Within PET-OMAD-S+D3(BJ) (machine-learned potential), a two-dimensional (2D) nanosheet of monoclinic Mo₃S₅Se (Cm, No. 8) (2-layer) is found to have a cleavage energy of 0.91 J/m². A two-dimensional (2D) nanosheet of 4H-tin(IV) sulfide (P6₃mc, No. 186) (2-layer) was studied in PET-MAD-S 1.6+D3(BJ) (machine-learned potential), where its cleavage energy equals 0.31 J/m². Within PET-OMat-S+D3(BJ) (machine-learned potential), a sheet of GeSSe (P3m1) (1 layer) is found to have a cleavage energy of 0.34 J/m². A two-dimensional (2D) nanosheet of trigonal HfSeTe (P3m1, No. 156) (thickness 1 layer) was studied in rev-vdW-DF2, where its cleavage energy equals 0.34 J/m².